First-principles data

When hexagonal SrInAsO (No. 186) is calculated with r2SCAN + spin-orbit coupling, the S<sub>a</sub> (undoped, 600 K) is -490 uV/K and the c-axis Seebeck coefficient α<sub>c</sub> (undoped, T = 600 K) is -1062 uV/K. We ran DFT-r2SCAN on Ir-193 Moessbauer spectrometry of hexagonal Sc-Ir-In-Al compound Sc<sub>3</sub>IrIn<sub>2</sub>Al<sub>3</sub> (No. 189) and found that its Ir quadrupole splitting is -1.80 mm/s, its electric field gradient V<sub>zz</sub> at Ir is -11.7 ×10²¹ V/m² and its electric field gradient asymmetry η at the iridium nucleus is 0.00. We ran r2SCAN with HSE06 band edges on TiAl on F-terminated diamond(110) (remark: this method failed its lab check) and found that its E<sub>c</sub> − E<sub>F</sub> at the interface is 1.54 eV and its E<sub>F</sub> − E<sub>v</sub> at the interface is 3.76 eV. When GaN/In0.25Al0.75N on GaN(0001) is calculated with HSE06 + spin-orbit coupling (remark: this method failed a lab check: barrier for holes), the hole barrier from GaN into In<sub>0.25</sub>Al<sub>0.75</sub>N is 0.307 eV. When orthorhombic Ni-Ru-Ga compound Ni<sub>6</sub>RuGa (No. 69) is calculated with r2SCAN + spin-orbit coupling, the Ru orbital moment for magnetization along the b axis is 0.045 μB and the local orbital moment on Ru for spin quantisation along the c axis is 0.032 μB. When monoclinic europium osmium oxide Eu<sub>3</sub>Os<sub>2</sub>O<sub>10</sub> (No. 12) is calculated with DFT-r2SCAN, the electric field gradient V<sub>zz</sub> at Os is 28.0 ×10²¹ V/m², the electric field gradient asymmetry η at the osmium nucleus is 0.19, the unsigned quadrupole coupling constant (QCC) of Os is 582 MHz and the maximum osmium nuclear quadrupole resonance (NQR) frequency is 293 MHz. When electrons as charge carriers in orthorhombic tantalum nickel boride TaNiB<sub>2</sub> (No. 62) is calculated with HSE06 + spin-orbit coupling, the thermoelectric power at 300 K and a carrier density of 1e+18 cm⁻³ is 4 uV/K, the thermoelectric power at 300 K and a carrier density of 1e+19 cm⁻³ is 4 uV/K and the thermoelectric power at 300 K and a carrier density of 1e+20 cm⁻³ is 4 uV/K. We ran DFT-r2SCAN on tetragonal La-Ir-Sn compound La<sub>5</sub>Ir<sub>2</sub>Sn (No. 140) and found that its electric field gradient V<sub>zz</sub> at Ir is -7.30 ×10²¹ V/m², its electric field gradient asymmetry η at the iridium nucleus is 0.83, its unsigned quadrupole coupling constant (QCC) of Ir is 144 MHz and its maximum iridium nuclear quadrupole resonance (NQR) frequency is 79.8 MHz.